Au1 F6 Ga1 Si1 in P-421m, tetragonal by r2SCAN => density 4.69 g/cm³, energy above competing phases 102 meV/atom, cohesive energy 4.45 eV/atom
BaMoO3 in Pn-3 by r2SCAN => density 6.42 g/cm³, energy above competing phases 161 meV/atom, cohesive energy 5.72 eV/atom, states at Fermi level 0.12 per eV per atom; vs measured: BaMoO3 (perovskite type, Pm-3m): density = 7.079 g/cm³ (X-ray cell volume)
Nb2 Se5 Zn2 in P3m1, trigonal by r2SCAN+rVV10 => density 6.21 g/cm³, energy above competing phases 233 meV/atom, cohesive energy 4.10 eV/atom, states at Fermi level 0.49 per eV per atom
F3 Sn1 Tl1 in Cc, monoclinic by r2SCAN => density 6.26 g/cm³, energy above competing phases -21 meV/atom, cohesive energy 3.84 eV/atom